At the r2SCAN+U+rVV10 level, Ga2VBr8 (C2/m) shows a distance to the next valence band of its spin of 0.05 eV.
According to r2SCAN, Al₆ScZr₅ (No. 71) has an elastic constant (C44) of 100 GPa, an elastic constant (C55) of 40.7 GPa and an elastic constant (C66) of 99.7 GPa.
At the r2SCAN level, MgO₆TeZr (No. 163) shows a calculated least direct gap of 3.65 eV and a calculated band gap with spin-orbit coupling of 3.64 eV.
At the r2SCAN level, TbPdAl (Pnma) shows an interband ε2 (0.5 eV) of 44, an interband ε2 (0.75 eV) of 36, an interband ε2 (1 eV) of 39, an interband ε2 (1.25 eV) of 36, an interband ε2 (1.5 eV) of 30 and an interband ε2 (2 eV) of 18.
According to r2SCAN, B₇MoY₃ (No. 63) has an interband ε2 (0.5 eV) of 49, an interband ε2 (0.75 eV) of 23, an interband ε2 (1 eV) of 20, an interband ε2 (1.25 eV) of 21, an interband ε2 (1.5 eV) of 15 and an interband ε2 (2 eV) of 15.
According to r2SCAN, GaSrZn (No. 12) has a unscreened plasma energy of free electrons of 3.82 eV, a least unscreened plasma energy over polarisations of 2.90 eV, a lowest plasmon of 11.58 eV, a sunlight absorbed by an opaque piece of 44 %, a daylight through a 10 nm film of 21 % and a width of hyperbolic range of 0.00 eV.
According to r2SCAN, BiZr (No. 198) (remark: metallic, and in good metals electrons carry most of the heat) has a bulk over shear modulus of 1.99, a longitudinal sound speed of 4.00 km/s, a transverse sound speed of 2.19 km/s, a mean sound speed of 2.44 km/s, a Debye temperature of 250 K and a minimum lattice thermal conductivity of 0.55 W/(m K).
According to r2SCAN+rVV10, AuScSrTe₃ (No. 62) has an electrons per atom (filled shells, Te 5p) of 4.8 and a band centre from the valence band top (filled shells, Te 5p) of -2.83 eV.